Simulation summary

Q: What does PET-OMat-S (machine-learned potential) give for a bromine substitutional on tellurium (Br(Te)) (next to 3 Ti) in MoSe2Te2Ti in P3m1 (substitution level 1/8) (remark: doubtful: it includes the strain energy of another functional's geometry)?
A: The substitution energy E_sub is -1.13 eV.

Task: estimate the BLYP result for an indium substitutional on magnesium (In(Mg)) in Mg2Pb in Fm-3m (substitution level 1/16) (remark: doubtful: it includes the strain energy of another functional's geometry).
Answer: substitution energy E_sub 0.71 eV

Q: What does GGA-PBEsol give for an aluminum substitutional on germanium (Al(Ge)) in ordered TaWGe0.5Si3.5 in Cm (substitution level 1/4)?
A: The substitution energy E_sub is 0.12 eV.

Task: estimate the PBE+D3(BJ) result for Sb substituting for V in WVS3Se in P3m1 (1 in 4).
Answer: substitution energy E_sub 4.23 eV

Q: What does r²SCAN give for Ga substituting for Ir in ThIr in Cmcm (1 in 12)?
A: The substitution energy E_sub is 1.11 eV.

Q: What does MACE-MPA-0 (machine-learned potential) give for Nb substituting for Ti in cubic SrTiO3 in Pm-3m (1 in 7)?
A: The substitution energy E_sub is 1.13 eV.

Q: What does PBE+D3(BJ) give for a niobium substitutional on tantalum (Nb(Ta)) in Se4SnTa in P-3m1 (substitution level 1/4)?
A: The substitution energy E_sub is -0.13 eV.

Q: What does GGA-PBEsol give for a boron substitutional on carbon (B(C)) (site 2 of 3) in C5Ti8 in R-3m (substitution level 1/10)?
A: The substitution energy E_sub is 1.26 eV.

Q: What does GGA-PBEsol give for a tin substitutional on titanium (Sn(Ti)) (site 2 of 3) in ordered Hf0.25Ti0.75O2 in P2 (substitution level 1/6)?
A: The substitution energy E_sub is 4.22 eV.

Task: estimate the GGA-PBEsol result for a chlorine substitutional on selenium (Cl(Se)) (site 2 of 2) in ordered ZnS0.5Se0.5 in P3m1 (substitution level 1/8).
Answer: substitution energy E_sub 1.25 eV

Q: What does r²SCAN+rVV10 give for a phosphorus substitutional on carbon (P(C)) in rock-salt CHf in Fm-3m (substitution level 1/16) (remark: doubtful: it includes the strain energy of another functional's geometry)?
A: The substitution energy E_sub is 0.63 eV.

Task: estimate the PET-MAD-S 1.6 (machine-learned potential) result for a gallium substitutional on silicon (Ga(Si)) (next to 4 C) in C3GeSi4 in Amm2 (substitution level 1/16).
Answer: substitution energy E_sub -0.56 eV

Task: estimate the PET-MAD-S 1.6 (machine-learned potential) result for a gold substitutional on silver (Au(Ag)) in AgPt2Zn in P4/mmm (substitution level 1/8).
Answer: substitution energy E_sub 0.08 eV

Task: estimate the optB86b-vdW result for a tin substitutional on aluminum (Sn(Al)) in AlLaO3 in Imma (substitution level 1/8) (remark: doubtful: it includes the strain energy of another functional's geometry).
Answer: substitution energy E_sub 7.51 eV

Task: estimate the GGA-PBEsol result for a tungsten substitutional on rhenium (W(Re)) in B2ReTi2 in P4/mbm (substitution level 1/6).
Answer: substitution energy E_sub 0.91 eV

Task: estimate the LDA result for an yttrium substitutional on magnesium (Y(Mg)) in MgO3Zn2 in Cm (substitution level 1/6).
Answer: substitution energy E_sub -0.61 eV